DFT results

potassium manganese bismuth chloride KMnBiCl6 in P312, spins alternating (10-11) planes; BEEF-vdW; magnetic moment 0.00 Bohr magnetons per atom
Fe-Co-Pt compound Fe3Co3Pt2 in Fmmm; GGA-PBEsol; magnetic moment 1.70 Bohr magnetons per atom